First-principles data

* F/TiN(100) at a coverage of 5.6 atoms/nm² on the initially bare surface, recoil ejection of TiF from the surface, 8.993 eV of recoil energy imparted along the outward normal to the entire TiF moiety, attached via 5 Ti–N bonds with its Ti lying 1.79 Å beneath the topmost atom, 0.71 nm² simulation cell, 0 K, single run: r²SCAN molecular dynamics TiF height at 120.88 fs relative to its initial position 3.53 angstrom